DFT results

Q: What does G0W0@r2SCAN give for Sc3ZrN4 (Cmmm)?
A: The lifetime of electrons at 2 eV by G0W0 is 6.5 fs, the inelastic mean free path of electrons at 2 eV by G0W0 is 4.8 nm and the inelastic mean free path of electrons at 5 eV by G0W0 is 1.0 nm.